Simulation summary

transition-state theory on HSE06-D3(BJ)//r²SCAN+rVV10 gives the reaction O-H* + HfCpCl3 → O-HfCl3* + CpH (HfCpCl3 = trichloro(cyclopentadienyl)hafnium) at a full inhibitor layer of (dimethylamino)trimethylsilane (bound by SiMe3(NMe2) + H* → SiC3H9* + C2H7N; 2.5 per nm²) on amorphous HfO₂ surface bearing 6.7 OH groups per nm² (10 Pa gas pressure, 1.19 nm² cell) (remark: not checked against measurements; one patch of a glass that a learned potential made; with estimated vibrations) a log10 of the rate constant of the reaction from the adsorbed state in s⁻¹ (250 °C) of -5.5.
transition-state theory on optB88-vdW//r²SCAN+rVV10 gives the reaction Ru(tmm)(CO)3 → Ru(tmm)(CO)2* + CO* (Ru(tmm)(CO)3 = tricarbonyl(trimethylenemethane)ruthenium) at a full inhibitor layer of iodoethane (bound by EtI → C2H5* + I*; 2.7 per nm²) on clean Cu(111) (10 Pa gas pressure, 1.48 nm² cell) (remark: not checked against measurements; from a constrained structure, not a true saddle; with estimated vibrations) a log10 of the rate constant of the reaction from the adsorbed state in s⁻¹ (250 °C) of -0.5, a log10 of the reverse rate constant in s⁻¹ (250 °C) of 4.7 and a log10 of the forward rate per site in s⁻¹, ignoring the reverse reaction (250 °C) of -9.8.
transition-state theory on optB88-vdW//r²SCAN+rVV10 predicts that the reaction Hf(NMe2)4 → C8H23HfN4* + H* (by C-H scission; Hf(NMe2)4 = tetrakis(dimethylamido)hafnium) at a full inhibitor layer of octylphosphonic acid (bound by OctPO3H2 → PC8H18O3* + ½ H2; 5.4 per nm²) on clean W(110) (10 Pa gas pressure, 1.48 nm² cell) (remark: not checked against measurements; a surface atom is drawn up, over an unknown barrier; from a constrained structure, not a true saddle; its electronic state is in doubt; with estimated vibrations) has a log10 of the rate constant of the reaction from the adsorbed state in s⁻¹ (250 °C) of -116.6.
transition-state theory on ωB97M-V//r²SCAN+rVV10 gives the reaction Mo(CO)3(cht·H)* + H2 → Mo(CO)2(cht·H)(H2)* + CO on methylated amorphous SiO2 (a model of SiOCH), with 2.8 Si-CH3 and 1.4 OH per nm², carrying the product of O-H* + Mo(cht)(CO)3 → O-Mo(CO)3(cht·H)* (1.45 nm² cell, gas at 10 Pa) (remark: not checked against measurements; an unconfirmed saddle; one patch of a glass that a learned potential made; the ligand could probably leave far faster unaided; the precursor's own reaction is doubtful; the slab may have a lower form; with estimated vibrations) a log10 of the rate constant of the reaction from the adsorbed state in s⁻¹ (250 °C) of 2.9.
transition-state theory on HSE06-D3(BJ)//r²SCAN+rVV10 gives the reaction Ru(C5H5)(CO)2* + H2 → RuH(CO)2* + CpH on amorphous TiO2 with 4.1 OH per nm², carrying the product of O-H* + RuCpEt(CO)2 → O-Ru(C5H5)(CO)2* + C2H6 (1.46 nm² cell, gas at 10 Pa) (remark: not checked against measurements; its electronic state is in doubt; one patch of a glass that a learned potential made; with estimated vibrations) a log10 of the rate constant of the reaction from the adsorbed state in s⁻¹ (250 °C) of -10.4.
transition-state theory on rev-vdW-DF2//r²SCAN+rVV10 gives the reaction O-H* + MoO2Cl2 → O-MoO2Cl* + HCl at a full inhibitor layer of ethanol (bound by EtOH + OH* → C2H5O* + H2O; 3.4 per nm²), less one molecule per cell, on amorphous MoO3 with 4.1 OH per nm² (a model of molybdenum's native oxide) (1.46 nm² cell, gas at 10 Pa) (remark: not checked against measurements; from a constrained structure, not a true saddle; one patch of a glass that a learned potential made; with estimated vibrations) a log10 of the rate constant of the reaction from the adsorbed state in s⁻¹ (400 °C) of 7.8.
transition-state theory on optB88-vdW//r²SCAN+rVV10 predicts that the reaction [C4H11O3Si]* + HfCl4 → Cl* + [C4H11O3Si]HfCl3* at a full inhibitor layer of butyltrihydroxysilane (bound by Si(nBu)(OH)3 → SiC4H11O3* + ½ H2; 5.1 per nm²), less one molecule per cell, on bare Ru(0001) (1.57 nm² cell, gas at 10 Pa) (remark: not checked against measurements; a higher saddle may lie on the way; from a constrained structure, not a true saddle; the reference layer relaxed to a lower form; the top may be a constrained point on the way into the layer; with estimated vibrations) has a log10 of the rate constant of the reaction from the adsorbed state in s⁻¹ (250 °C) of 4.8.
transition-state theory on rev-vdW-DF2//r²SCAN+rVV10 gives the reaction [C5H7O2]* + Mo(CO)6 → [C5H7O2]Mo(CO)5* + CO at a full inhibitor layer of acetylacetone (enol) (bound by Hacac → C5H7O2* + ½ H2; 3.4 per nm²), less one molecule per cell, on clean (100) surface of TiN (10 Pa gas pressure, 1.78 nm² cell) (remark: not checked against measurements; from a constrained structure, not a true saddle; with estimated vibrations) a log10 of the rate constant of the reaction from the adsorbed state in s⁻¹ (250 °C) of -11.8.
transition-state theory on rev-vdW-DF2//r²SCAN+rVV10 predicts that the reaction Ru(cymene)(chd) → Ru(cymene)* + chd* (Ru(cymene)(chd) = (1,3-cyclohexadiene)(p-cymene)ruthenium) on bare Mo(110) (1.12 nm² cell, gas at 10 Pa) (remark: this method missed its lab check on sticking probabilities; a higher saddle may lie on the way; crowded by its periodic images; the adsorbed molecule has a nearly broken bond; with estimated vibrations) has a log10 of the rate constant of the reaction from the adsorbed state in s⁻¹ (250 °C) of -5.6.
transition-state theory on ωB97M-V//r²SCAN+rVV10 gives the reaction Hf(MeCp)2Me(OMe) → Hf(MeCp)2(OMe)* + Me* (opening one of the surface's Si-N bonds; Hf(MeCp)2Me(OMe) = methoxo(methyl)bis(methylcyclopentadienyl)hafnium) on amorphous Si3N4 with 4.3 F and 4.3 NH per nm² (1.16 nm² cell, gas at 10 Pa) (remark: r2SCAN+rVV10 missed its lab check on sticking probabilities; its edge-sharing tetrahedra may be unusually reactive; one patch of a glass that a learned potential made; the saddle may be that of another motion; the slab has a lower form; with estimated vibrations) a log10 of the rate constant of the reaction from the adsorbed state in s⁻¹ (250 °C) of -2.3.
transition-state theory on rev-vdW-DF2//r²SCAN+rVV10 gives the reaction O-H* + Si3H8 → O-SiH(SiH3)2* + H2 on amorphous Al₂O₃ surface bearing 7.2 OH groups per nm² (10 Pa gas pressure, 1.11 nm² cell) (remark: this method missed its lab check on sticking probabilities; a higher saddle may lie on the way; an unconfirmed saddle; an upper limit; from a constrained structure, not a true saddle; includes a surface proton's move; one patch of a glass that a learned potential made; other bonds change too; the slab has a lower form) a log10 of the rate constant of the reaction from the adsorbed state in s⁻¹ (250 °C) of 1.6.
transition-state theory on optB88-vdW//r²SCAN+rVV10 predicts that the reaction [C2H5O]* + MoCl5 → Cl* + [C2H5O]MoCl4 at a full inhibitor layer of ethanol (bound by EtOH + OH* → C2H5O* + H2O; 3.4 per nm²) on amorphous WO₃ with 4.1 OH/nm² (model of the native oxide on W) (10 Pa gas pressure, 1.46 nm² cell) (remark: not checked against measurements; a higher saddle may lie on the way; an unconfirmed saddle; one patch of a glass that a learned potential made; with estimated vibrations) has a log10 of the rate constant of the reaction from the adsorbed state in s⁻¹ (400 °C) of -0.6.